We ran scalar-relativistic LDA on a neutral Kr atom interacting with a neutral Tc atom in vacuum (lowest state found, impact parameter b = 0, vs. Ecm) (remark: not checked against measurements) and found that its minimum approach distance at an energy of 1 eV is 2.184 angstrom, its minimum approach distance at an energy of 3 eV is 1.938 angstrom, its minimum approach distance at an energy of 10 eV is 1.680 angstrom, its minimum approach distance at an energy of 30 eV is 1.426 angstrom, its minimum approach distance at an energy of 100 eV is 1.143 angstrom and its minimum approach distance at an energy of 300 eV is 0.897 angstrom.
We ran r²SCAN+rVV10 on N2O adsorbed on Cl-terminated Si(100)-(2×1) with one Cl per dimer atom (molecularly adsorbed at 0.85 per nm²) (remark: at best metastable, as a reacted form is lower in r2SCAN+rVV10) and found that its total Bader charge summed over the adsorbate atoms, net of nuclear charge is -0.01 e and its vacuum level shift ΔE_vac due to adsorption is 0.00 eV.
We ran r²SCAN with a full core hole on an O atom (neighbours Zn at 1.95 Å (which has 5 O), Zn at 1.96 Å (4 O), Zn at 2.07 Å (4 O), In at 2.20 Å (4 O); 3.38 Å from the defect) at an O vacancy (charge 0; the missing O was bonded to 2 In and 2 Zn; nearest metals Zn at 1.7 Å, In at 1.7 Å, In at 2.3 Å, Zn at 3.0 Å and Ga at 3.5 Å) in amorphous oxide with a metal composition of In:Ga:Zn = 1:1:2 (convolved with a 1 eV broadening function, energies calibrated on the observed peak of ZnO) (remark: such values missed their lab check; a learned potential made the glass; the structure isn't a minimum in HSE06) and found that its O K-edge absorption onset at a cross section of 0.25 Mb is 531.98 eV, its absorption-weighted mean photon energy ⟨E⟩ at the O K edge from 528 to 548 eV is 538.65 eV, its O K-edge NEXAFS peak position (1st of 3) is 534.8 eV, its O K-edge absorption peak energy (2nd of 3 peaks) is 538.3 eV and its photon energy at the 3rd of 3 O K-edge absorption maxima is 545.3 eV.
We ran DD-RSH-CAM on a chromium-for-silicon substitution in β-Si3N4 (remark: less sure for a partly filled d or f shell; this method missed its lab check) and found that its (+/0) charge transition level above the VBM is 0.57 eV, its (+/0) charge transition level below the CBM is 6.32 eV, its (0/−) charge transition level above the VBM is 2.58 eV, its (0/−) charge transition level below the CBM is 4.30 eV, its (−/2−) charge transition level above the VBM is 4.64 eV and its (−/2−) charge transition level below the CBM is 2.24 eV.
We ran rev-vdW-DF2 on the H-transfer step from adsorbed CH3N(CH2)CH2CN(CH3)CH3 to the Co(0001) surface, CH3N(CH2)CH2CN(CH3)CH3* → CH3N(CH)CH2CN(CH3)CH3* + H* (remark: not checked against measurements) and found that its surface reaction energy ΔE, each adsorbate in its own cell is -0.18 eV.
We ran r²SCAN-D4//ωB97X-D3(BJ) on gaseous Mo(O2CH)2 (name: bis(formato)molybdenum) (remark: not checked against measurements) and found that its vertical ionisation energy (VIE) is 8.65 eV, its adiabatic ionization energy is 7.83 eV and its electron affinity (vertical) is 0.37 eV.
When Mo on Ga's site in zinc-blende GaP in F-43m is calculated with G₀W₀@r²SCAN + r²SCAN relaxation energies (remark: less sure for a partly filled d or f shell; not converged with the cell's size; not checked against measurements), the (0/−) charge transition level above the VBM is 1.56 eV.
We ran r²SCAN on an adsorbed Ti atom on the Si termination of C49 TiSi2(010) (bulk-terminated, minimum-surface-energy termination) (remark: not checked against measurements; its lowest form is Si vacancy plus Ti on Si's site plus 2 × Si adatom; this ideal face wouldn't be stable in equilibrium) and found that its ΔEf^eff vs. stoichiometric bulk at 300 °C is 0.73 eV.
We ran optB88-vdW on rev-vdW-DF2 geometries on an ordered monolayer of the carboxylic acid C5H10O2 (R-COOH → RCOO* + ½ H2, R = butyl) on pristine Ta(110) (packing density 3.72 molecules/nm², 2 per supercell) (remark: this kind of calculation missed its lab check; such changes were mostly too negative; noisy by about 0.05 eV; a carboxylate has bent over, and binds through its carbon too) and found that its work function shift ΔΦ on coating is -1.62 eV.
When the band of the antisymmetric C-H stretch of CH3 bonded to Si (2 modes per cell) at the reacting site before the step Cl* + SiMe3* → SiMe3Cl (earlier: SiMe3Cl dissociates at its bond to Cl) on bare Ru(0001) surface (1.0 nm² surface cell) is calculated with rev-vdW-DF2 (remark: not checked against measurements), the infrared intensity per cell for polarization perpendicular to the surface is 2.7 km/mol.
When the etch step PF3(g) → F (on 1 Al) + PF2 (on 1 Al and 1 O) (PF3 breaking its P-F bond) on bare (0001) surface of α-Al2O3 (cell area 1.37 nm²) is calculated with r²SCAN+rVV10 (remark: not checked against measurements), the ΔE_ads prior to reaction (< 0 when bound) is -0.83 eV and the ΔE_rxn from isolated reactants to product is -2.07 eV.
We ran binary-encounter-Bethe (BEB) theory on Hartree-Fock orbitals with an ωB97M-V threshold on gaseous ReH3 (name: rhenium trihydride) (remark: not checked against measurements; Hartree-Fock's electronic state may differ from DFT's; a ground state's spin is unsure) and found that its total cross section for ionization by electron impact at 70 eV is 6.67 Å², its total cross section for ionization by electron impact at 100 eV is 6.35 Å², its total cross section for ionization by electron impact at 200 eV is 4.93 Å², its total cross section for ionization by electron impact at 500 eV is 2.87 Å² and its total cross section for ionization by electron impact at 1000 eV is 1.74 Å².